With DFT (LDA), we obtain for GaNi6Ti (P4/mmm, no. 123) a density of states N(E) averaged over approximately E_F ± 0.2 eV of 0.787 states/eV per atom. With WC, we obtain for La2Cr2C3 (C2/m) a density of states N(E) averaged over approximately E_F ± 0.2 eV of 0.659 states/eV per atom. With DFT-PBEsol, we obtain for CuFePb (P4/nmm, no. 129) a density of states N(E) averaged over approximately E_F ± 0.2 eV of 0.603 states/eV per atom, an electron spin polarization in an energy window around E_F of -31.86 %, a modulus of rigidity (Hill average) of 36.65 GPa, a Hill Young's modulus E_H of 97.43 GPa, a single-crystal elastic constant C11 of 135.5 GPa and a single-crystal elastic constant C12 of 107.6 GPa. With DFT (LDA), we obtain for U2PdC2 (I4/mmm) a density of states N(E) averaged over approximately E_F ± 0.2 eV of 1.981 states/eV per atom, an electron spin polarization in an energy window around E_F of 62.06 % and a largest on-site spin moment of 0.825 μB. With DFT-HSE06, we obtain for TiNb3Co2Si4 (C2) a density of states N(E) averaged over approximately E_F ± 0.2 eV of 0.510 states/eV per atom. With rMS-RPBEl, we obtain for O2W (I4_1/amd, no. 141) a density of states N(E) averaged over approximately E_F ± 0.2 eV of 0.284 states/eV per atom and a relative energy (rutile phase = 0) of 117.1 meV per atom. With DFT-HSE06, we obtain for 3R-CaSi2 a density of states N(E) averaged over approximately E_F ± 0.2 eV of 0.183 states/eV per atom and a mean Fermi speed of 4.364 10⁵ m/s. Calculations on Ta3CrAl2C2 (P3m1) (+2% biaxial strain in the (0001) plane) with DFT-PBEsol yield a density of states N(E) averaged over approximately E_F ± 0.2 eV of 0.442 states/eV per atom, an energy relative to the unstrained structure of 11.78 meV per atom and a half-trace of the in-plane stress tensor (compression negative) of 6.553 GPa.